We ran DFT (PBEsol) on Rh2CsAs2 (I4/mmm) (relaxed using the r2SCAN functional) and found that its ⟨v_F⟩ is 5.75 ×10⁵ m/s. We ran DFT (PBEsol) on Mg4BaGe3 (P4/mmm) (relaxed using the r2SCAN functional) and found that its ⟨v_F⟩ is 4.66 ×10⁵ m/s. We ran r2SCAN meta-GGA on GaPtLu (Pnma) (geometry optimized at the r²SCAN level, axis convention b < a < c) and found that its ⟨v_F⟩ is 6.02 ×10⁵ m/s. When SrHgPb (P63mc) (r2SCAN structure) is calculated with r2SCAN + spin-orbit coupling, the ⟨v_F⟩ is 4.76 ×10⁵ m/s. When SnPdMgLi (F-43m) (relaxed using the r2SCAN functional) is calculated with LAK, the ⟨v_F⟩ is 10.7 ×10⁵ m/s. When Re2SbO6 (C2/c) (r2SCAN-relaxed structure, b < c < a) is calculated with LAK, the ⟨v_F⟩ is 3.63 ×10⁵ m/s. When MgY2Ge2 (P4/mbm) (relaxed using the r2SCAN functional) is calculated with DFT (PBEsol), the ⟨v_F⟩ is 4.65 ×10⁵ m/s. When BiPtSe (P213) (r2SCAN structure) is calculated with HSE06 hybrid DFT, the ⟨v_F⟩ is 5.60 ×10⁵ m/s.